- MnFe2Pt4Ni5 (Pmm2), +2% biaxial strain in the (100) plane: r²SCAN density of states within about 0.4 eV of the Fermi level 0.528 states/eV per atom, spin polarisation near the Fermi level -39.57 %, largest spin moment on one atom 3.726 μB
- Cu2PI (P-6m2), at 6 GPa: PBE+D3(BJ) density of states within about 0.4 eV of the Fermi level 0.352 states/eV per atom
- Mg2LaNi9 (R-3m), +1% biaxial strain in the (0001) plane: r2SCAN+rVV10 density of states within about 0.4 eV of the Fermi level 0.853 states/eV per atom, spin polarisation near the Fermi level -46.09 %, largest spin moment on one atom 0.422 μB
- Ge5Si6C5 (Cm), at 8 GPa: r²SCAN density of states within about 0.4 eV of the Fermi level 0.119 states/eV per atom
- TiNb3Cu6Al2 (P-3m1): GGA-PBEsol density of states within about 0.4 eV of the Fermi level 0.718 states/eV per atom
- Co2Ge (Pnma), +2% biaxial strain in the (010) plane: SCAN density of states within about 0.4 eV of the Fermi level 0.678 states/eV per atom, spin polarisation near the Fermi level -39.59 %, largest spin moment on one atom 1.158 μB
- Hf6TaC4N3 (R3m): GGA-PBEsol density of states within about 0.4 eV of the Fermi level 0.212 states/eV per atom
- HfNbTi2O8 (Cm): GGA-PBE (remark: doubtful) density of states within about 0.4 eV of the Fermi level 0.345 states/eV per atom
- TaWMo2Si8 (Pmmm): r²SCAN density of states within about 0.4 eV of the Fermi level 0.203 states/eV per atom
- IrNi3Si8 (R-3m), +1.2% biaxial strain in the (0001) plane: rev-vdW-DF2 density of states within about 0.4 eV of the Fermi level 0.274 states/eV per atom
- HfZrMn2Si2 (P-62m): GGA-PBE density of states within about 0.4 eV of the Fermi level 0.803 states/eV per atom, spin polarisation near the Fermi level -26.61 %, largest spin moment on one atom 1.947 μB
- Sn2C (P3m1): GGA-PBEsol density of states within about 0.4 eV of the Fermi level 0.264 states/eV per atom